r2SCAN+rVV10 run on Hg7InS6Cl5 (space group P-1) finished: NN Hg–S separation = 2.36 angstrom, NN In–Cl separation = 2.51 angstrom, NN Hg–Cl separation = 2.81 angstrom
r2SCAN run on Sc2ZrPdCu2Al3 (space group Amm2) finished: ΔEf = -0.6 eV atom⁻¹
r2SCAN run on ScAu2Zn2 (space group I4/mmm) finished: plasma energy = 6.31 eV, r.m.s. Fermi speed = 8.52 ×10⁵ m/s, λ × ρ0 = 11.1 ×10⁻¹⁶ Ω m², min. plasma freq. = 5.08 eV, maximum Drude plasma frequency = 6.85 eV, resistivity–mean free path product along the best axis = 9.51 ×10⁻¹⁶ Ω m²
r2SCAN run on CrRhAs (space group P-62m) finished: worst-axis ρ0λ = 63.1 ×10⁻¹⁶ Ω m²
r2SCAN run on ThZn4 (space group I4/mmm) finished: σ_abs/V for a small spherical nanoparticle in water at λ = 400–700 nm = 16 μm²/μm³, σ_abs/V for a small spherical nanoparticle in water at λ = 700–1350 nm = 5.6 μm²/μm³
r2SCAN run on Ba3SrAu3 (space group P2_1/m) finished: calculated Eg (with SOC) = 0.00 eV
r2SCAN+rVV10 run on BiAlSe (space group P2_1/m) finished: conduction-band mass along the layers = 0.48 m0, m*_DOS (electrons) = 1.5 m0, electron effective density of states (Nc) at room temperature = 4.7e+19 cm^-3, energy separation between the two lowest conduction bands = 0.99 eV, hole mass = 0.21 m0, in-plane hole effective mass m*h,∥ = 0.14 m0
r2SCAN run on ScMoGe (space group Pnma) (remark: metallic, and in good metals electrons carry most of the heat) finished: electronic contribution to the thermal conductivity (WF law, PBEsol, 300 K) = 23 W m⁻¹ K⁻¹, ratio of bulk to shear moduli (K/G) = 1.68, P-wave velocity VP = 6.15 km s⁻¹, shear wave velocity = 3.54 km s⁻¹, average acoustic velocity = 3.94 km s⁻¹, Debye temp. = 452 K, κph,min = 1.1 W m⁻¹ K⁻¹
r2SCAN run on Sr2Pd3In (space group P6_3/mmc) finished: principal EFG component Vzz at the Sr site = 0.87 ×10²¹ V/m², EFG asymmetry parameter η at the Sr site = 0.00, magnitude of e²qQ/h at the Sr site = 6.41 MHz, highest ν_NQR(Sr) = 1.07 MHz, principal EFG component Vzz at the Pd site = -8.81 ×10²¹ V/m², EFG asymmetry parameter η at the Pd site = 0.14
r2SCAN run on BaPtGa2 (space group Cmcm) finished: average Bader volume of Ba = 27.8 Å^3, average Bader volume of Pt = 26.0 Å^3, average Bader volume of Ga = 20.6 Å^3
r2SCAN run on Ca2ScRh5Si2 (space group P4/mbm) finished: ΔEf = -0.9 eV atom⁻¹
r2SCAN run on Ba3Ag2Sn4 (space group C2/m) finished: average Bader charge of Ba = 1.30 e, average Bader charge of Ag = -0.60 e, average Bader charge of Sn = -0.68 e
r2SCAN run on AgAuIn2 (space group Amm2) finished: 5p-projected electron count per In site in the occupied bands = 2.0, indium 5p band centre (filled states only, Fermi level at zero) = -3.57 eV
r2SCAN run on TmBi2O4I (space group P4/mmm) finished: ratio of bulk to shear moduli (K/G) = 1.74, P-wave velocity VP = 3.87 km s⁻¹, shear wave velocity = 2.21 km s⁻¹, average acoustic velocity = 2.46 km s⁻¹, Debye temp. = 278 K, κph,min = 0.67 W m⁻¹ K⁻¹
r2SCAN run on Ti2Rh6B (space group Fm-3m) finished: C11 = 396 GPa, C12 = 179 GPa, C44 = 130 GPa
r2SCAN run on TiZn (space group P4/mmm) finished: plasma energy = 4.75 eV, r.m.s. Fermi speed = 5.15 ×10⁵ m/s, λ × ρ0 = 11.5 ×10⁻¹⁶ Ω m², min. plasma freq. = 3.81 eV, maximum Drude plasma frequency = 5.16 eV, resistivity–mean free path product along the best axis = 9.76 ×10⁻¹⁶ Ω m²
r2SCAN run on TlPt(SO4)2 (space group C2/m) finished: 6s-projected electron count per Tl site in the occupied bands = 2.0, centroid of the occupied Tl 6s PDOS (E_VBM = 0) = -2.66 eV, 6p-projected electron count per Tl site in the occupied bands = 0.4, centroid of the occupied Tl 6p PDOS (E_VBM = 0) = -4.50 eV, 5d-projected electron count per Pt site in the occupied bands = 8.0, centroid of the occupied Pt 5d PDOS (E_VBM = 0) = -2.67 eV
r2SCAN run on Mg2IrAu (space group Fm-3m) finished: ΔEf = -0.5 eV atom⁻¹
HSE06 run on YAuOSe (space group Cmme) finished: calculated Eg = 1.3 eV
r2SCAN run on Y4AsS3 (space group Pm-3m) finished: modulus of elasticity in shear = 55.7 GPa, elastic modulus (E) = 140 GPa, Poisson's ratio σ = 0.25, density ρ = 4.96 g/cm^3, bulk modulus (K) = 94.4 GPa, universal elastic anisotropy (AU) = 1.3
r2SCAN run on YbNiIr (space group Imma) finished: worst-axis ρ0λ = 14.3 ×10⁻¹⁶ Ω m², transport spin polarisation = 17 %
r2SCAN run on YSc2S3 (space group P-3m1) (remark: metallic, and in good metals electrons carry most of the heat) finished: electronic contribution to the thermal conductivity (WF law, PBEsol, 300 K) = 29 W m⁻¹ K⁻¹, ratio of bulk to shear moduli (K/G) = 1.87, P-wave velocity VP = 6.62 km s⁻¹, shear wave velocity = 3.70 km s⁻¹, average acoustic velocity = 4.11 km s⁻¹, Debye temp. = 461 K, κph,min = 1.1 W m⁻¹ K⁻¹
r2SCAN run on Cs2PoF7 (space group C2/c) finished: 5p-projected electron count per Cs site in the occupied bands = 6.0, centroid of the occupied Cs 5p PDOS (E_VBM = 0) = -5.45 eV, 6p-projected electron count per Po site in the occupied bands = 1.2, centroid of the occupied Po 6p PDOS (E_VBM = 0) = -4.91 eV, 2p-projected electron count per F site in the occupied bands = 5.6, centroid of the occupied F 2p PDOS (E_VBM = 0) = -2.52 eV
r2SCAN run on CaZn2F6 (space group C2/m) finished: magnitude of e²qQ/h at the Zn site = 6.82 MHz, highest ν_NQR(Zn) = 1.81 MHz